First-principles data

When YMg4Zr3(211) surface in Im-3m is calculated with DFT-r2SCAN, the surface energy is 1.4 J/m2.
We ran DFT-HSE06 on Na3Li3Lu4O9 in P2/m and found that its calculated least direct gap is 4.22 eV, its density is 6.65 g/cm³ and its energy above competing phases is 24 meV/atom.
We ran DFT-r2SCAN on AgCuZn2Au2Si2Te8 in P-4 and found that its bulk modulus is 54 GPa.
We ran r2SCAN, with independent particles on Fe5TiO9 in P3c1 (gap: HSE06, wavelength: 193, period: 100, width: 30, height: 150) and found that its film's refractive index n at 193 nm is 1.63 and its film's extinction coefficient k at 193 nm is 1.37.
We ran DFT-r2SCAN on Ni2HgAl3 in R-3m and found that its shear modulus is 64 GPa and its Young's modulus is 162 GPa.
We ran DFT-r2SCAN on Li2Sc2MgTi2B12 in R3m and found that its logarithmic mean energy of the phonons that couple is 56.2 meV, its London penetration depth without defects in r2SCAN is 64 nm, its coherence length without defects in r2SCAN is 1242 nm, its spread of the superconducting gap over the Fermi surface in r2SCAN is 671 % and its product of λ and the phonons' mean square energy in r2SCAN is 1473 meV².
When c-Zr3N4 in I-43d is calculated with DFT-HSE06, the complexity factor of the electrons in HSE06 is 1.9, the electron mass in HSE06, in the lightest direction is 0.41 mₑ, the electron mass in HSE06, in the heaviest direction is 0.41 mₑ, the least vertical distance from the electrons' band to the next, near its edge, in HSE06 is 0.00 eV, the assured complexity factor of the electrons in HSE06 is 1.9 and the assured density-of-states mass of the electrons in HSE06 is 0.64 mₑ.
When Bi2GaO5 in Cmc21 is calculated with r2SCAN+rVV10, the magnetic moment is 0.1 μB/atom.